1. O9RuSr3Ti2 in P4/mmm, #123: DFT-PBEsol (remark: doubtful) formation enthalpy -2.80 eV/atom
2. CdMg4O5 in Immm, #71: PBE+D3 formation enthalpy -2.41 eV/atom